Simulation summary

With r²SCAN, we obtain for substitutional Mo on the Sc sublattice at the L12 Al3Sc Σ11[1-10](113) STGB (1 solute atom per 1.11 nm²) (remark: not checked against measurements) an energy change on moving the solute from a substitutional site in bulk Al3Sc to the most stable segregation site of -0.83 eV.